Simulation summary

Compound, Case, Method, Remark, Net spin moment (charge state +1) [μB], "Largest Hirshfeld spin of one atom, on Si (charge state +1) [μB]"
O vacancy with added H and OH near the interface of nitrided SiO2 on the polar faces of 4H-SiC, depth 0.9 Å in the nitrided amorphous SiO₂ from interface 1 with the Si-face (0001) 4H-SiC, HSE06, one site in one model; its rebonding leaves an atom further out short of a bond; the defect moves or rebonds away from this site, 1, 0.56